According to r²SCAN, VCu8 (I4/mmm) has a reflectance at 589 nm of 63.93 %, a refractive index at 589 nm of 2.428, an extinction coefficient at 589 nm of 3.895, a refractive index at 193 nm of 1.104 and an extinction coefficient at 193 nm of 1.992. At the HSE06+BSE level, Zn4HfGeO8 (C2/m) shows a reflectance at 589 nm of 11.80 % and a refractive index at 589 nm of 2.046.